Simulation summary

r²SCAN+U run on VIn2ZnO6 in P1, No. 1 finished: highest phonon frequency = 773 cm-1, highest longitudinal phonon frequency at gamma = 773 cm-1, mean phonon frequency = 343 cm-1, Debye temperature of the mean phonon frequency = 658 K, widest phonon gap = 24 cm-1, zero point energy = 63.8 meV/atom
DFT-r2SCAN run on SrCuTe2O6 in C2/c, No. 15 finished: highest phonon frequency = 806 cm-1, highest longitudinal phonon frequency at gamma = 805 cm-1, mean phonon frequency = 314 cm-1, Debye temperature of the mean phonon frequency = 602 K, widest phonon gap = 76 cm-1, zero point energy = 58.4 meV/atom
r²SCAN+rVV10 run on ThCuRbS3 in Cmcm, No. 63 finished: highest phonon frequency = 347 cm-1, mean phonon frequency = 165 cm-1, Debye temperature of the mean phonon frequency = 316 K, widest phonon gap = 46 cm-1, zero point energy = 30.7 meV/atom, isochoric specific heat at 298 K = 0.294 J/(g K)
r²SCAN+rVV10 run on AgYSrTe2S in Cmcm, No. 63 finished: highest phonon frequency = 270 cm-1, highest longitudinal phonon frequency at gamma = 264 cm-1, mean phonon frequency = 121 cm-1, Debye temperature of the mean phonon frequency = 232 K, widest phonon gap = 0 cm-1, zero point energy = 22.5 meV/atom
r²SCAN+U run on GaMnBaF7 in C2/c, No. 15 finished: highest phonon frequency = 563 cm-1, highest longitudinal phonon frequency at gamma = 563 cm-1, mean phonon frequency = 255 cm-1, Debye temperature of the mean phonon frequency = 490 K, widest phonon gap = 30 cm-1, zero point energy = 47.5 meV/atom
r²SCAN+U run on CrPdF6 in P-1, No. 2 finished: highest phonon frequency = 617 cm-1, highest longitudinal phonon frequency at gamma = 617 cm-1, mean phonon frequency = 305 cm-1, Debye temperature of the mean phonon frequency = 586 K, widest phonon gap = 17 cm-1, zero point energy = 56.8 meV/atom
r²SCAN+rVV10 run on sulvanite-type TaCu3Te4 finished: highest phonon frequency = 228 cm-1, highest longitudinal phonon frequency at gamma = 228 cm-1, mean phonon frequency = 132 cm-1, Debye temperature of the mean phonon frequency = 253 K, widest phonon gap = 28 cm-1, zero point energy = 24.5 meV/atom
r²SCAN+rVV10 run on In2CdSiAs4 in I-42m, No. 121 finished: highest phonon frequency = 395 cm-1, highest longitudinal phonon frequency at gamma = 385 cm-1, mean phonon frequency = 172 cm-1, Debye temperature of the mean phonon frequency = 330 K, widest phonon gap = 127 cm-1, zero point energy = 32.0 meV/atom